First-principles data

According to DFT (r2SCAN), W₂CuDyO₈ [#2] (remark: 4f levels left out) has an energy above hull of 27 meV/atom, a density of 7.78 g/cm³ and a formation energy with spin-orbit coupling of -2.442 eV/atom.
According to r2SCAN with HSE06 band edges, vanadium incorporated on the scandium sublattice in ScInB₂O₆ [#148] (remark: further charges may be stable) has a transition level above valence band (+2/+1) of 1.18 eV, a transition level below conduction band (+2/+1) of 4.80 eV, a transition level above valence band (+1/0) of 2.19 eV, a transition level below conduction band (+1/0) of 3.79 eV, a transition level above valence band (0/-1) of 4.41 eV and a transition level below conduction band (0/-1) of 1.57 eV.
According to r2SCAN with HSE06 band edges, the selenium vacancy in kesterite ZnAg₂SiSe₄ has a transition level above valence band (+2/0) of 0.58 eV and a transition level below conduction band (+2/0) of 1.39 eV.
According to r2SCAN with HSE06 band edges, nitrogen incorporated on the oxygen sublattice in CaSrO₂ [#141] (in the growth that favours it most) has a formation energy with Fermi level at valence band top (charge +3) of -1.30 eV, a formation energy with Fermi level at valence band top (charge +2) of -1.19 eV, a formation energy with Fermi level at valence band top (charge +1) of -0.12 eV, a formation energy with Fermi level at valence band top (charge 0) of 1.00 eV and a formation energy with Fermi level at valence band top (charge -1) of 3.62 eV.